Calculated properties

Compound; Space group; System; Functional; Remark; Result
manganese monouranate; Imma; -; r²SCAN+U; -; "closest U–O contact distance 1.95 Å; closest Mn–O contact distance 2.08 Å"
Ba2ZnTeO6; Fm-3m; -; DFT-r2SCAN; -; average longitudinal optical (LO) phonon energy 55 meV
B1 barium monoselenide; -; at 600 K; r²SCAN+rVV10; -; "phonon frequency below which 50% of the heat is carried 59 cm-1; phonon frequency below which 90% of the heat is carried 95 cm-1"
KTaB2O6; Pmn21; electrons; r²SCAN + SOC; -; "Seebeck coefficient at 600 K and a carrier concentration of 1e+18 cm⁻³ -654 uV/K; Seebeck coefficient at 600 K and a carrier concentration of 1e+19 cm⁻³ -456 uV/K; Seebeck coefficient at 600 K and a carrier concentration of 1e+20 cm⁻³ -264 uV/K; Seebeck coefficient at 600 K and a carrier concentration of 1e+21 cm⁻³ -105 uV/K"
strontium gallium sulfide; Cccm; at 600 K; DFT-r2SCAN; -; "median free path ℓ of the phonons that carry heat 12 nm; median group velocity v_g of the heat carriers 2.5 km s⁻¹; median lifetime of the phonons responsible for heat conduction 4.9 ps"
HfRuIrIn; F-43m; -; DFT-r2SCAN; -; "plasma frequency 1.6 eV; root-mean-square Fermi velocity 0.39 ×10⁶ m/s; N(E_F) for both spins 0.10 per eV per atom; electron-phonon coupling strength 0.03; λ_tr 0.04; median phonon energy weighted by α_tr²F(ω)/ω 18 meV"
NiGeIrO6; P-31c; -; r²SCAN+U and HSE06; -; static dielectric constant 18.9
CdInSbTe; R3m; valence-band holes; r²SCAN + SOC; The undoped crystal's own electrons and holes change the coefficient by 10 μV/K or more up to 10¹⁸ per cm³ at 600 K and up to 10¹⁹ at 900 K, and the second set's often at heavier doping and lower temperature too. Those values, of which some even have their sign reversed, hang on the gap, and on giving electrons and holes the same relaxation time. r2SCAN usually makes a gap too narrow. HSE06 gives these bands a gap of 0.55 eV; "Seebeck coefficient at 900 K and a carrier concentration of 1e+18 cm⁻³ -64 uV/K; Seebeck coefficient at 900 K and a carrier concentration of 1e+19 cm⁻³ 317 uV/K; Seebeck coefficient at 900 K and a carrier concentration of 1e+20 cm⁻³ 197 uV/K; Seebeck coefficient at 900 K and a carrier concentration of 1e+21 cm⁻³ 77 uV/K"
platinum(IV) selenide; R3̄m; -; r²SCAN+rVV10; -; "percent expansion of the a axis for 1% volume expansion 0.09; linear strain along c (%) per 1% increase in volume 0.82"
Sr₆NiRu₂O₁₂; C2/m; -; r²SCAN+U; without LO-TO splitting; highest-frequency Γ mode without LO–TO splitting 788 cm-1
aluminum orthophosphate; I4̄; -; DFT-r2SCAN; -; "electron polaron coupling constant α 1.93; electron polaron stabilization energy 186 meV; polaron mass for electrons 0.82 m₀; hole Fröhlich parameter α_h 5.92; average longitudinal optical (LO) phonon energy 94 meV"
BiMn₃(BO₃)₄; C2; -; r²SCAN+U; -; "largest phonon frequency in the Brillouin zone 1420 cm-1; ω_LO,max at Γ 1420 cm-1; average phonon frequency 520 cm-1; Debye temperature θ_D from the average phonon frequency 998 K; width of the widest forbidden frequency range between phonon bands 199 cm-1; ZPE 96.7 meV atom⁻¹"